First-principles data

compound; space group; system; method; calculated energy gap [eV]; observed
Ir8Ni; I4/mmm; -0.75% uniaxial strain along [100]; HSE; 0.00; -
Cr2OTeBr2; Pmmn; pressure: 1 GPa; HISS; 0.00; -
Cu2CdSnSe4; Ama2; -; r²SCAN; 0.00; Cu2CdSnSe4 (tetragonal, I-42m): band gap 0.89 eV
Pd2CuAl; Fm-3m; -; HSE; 0.00; -